Calculated properties

r2SCAN ΔSCF on r2SCAN+rVV10 geometries gives a surface O atom (bonded to H and 2 La; accepting an H bond from N; 0.1 Å above the adsorbate-free surface's top heavy atom) beside intact adsorbed aniline on hydroxylated (0001) surface of hexagonal La₂O₃ with 10.0 OH groups per nm² (coverage 0.83 per nm²) (remark: its lab check passed, but had no case like this; one of several forms of this termination; the surface is metastable, as it has a lower form; the substrate's O line converged slowly; a bond of the surface opens) an initial-state O 1s chemical shift referenced to the substrate signal of 1.02 eV.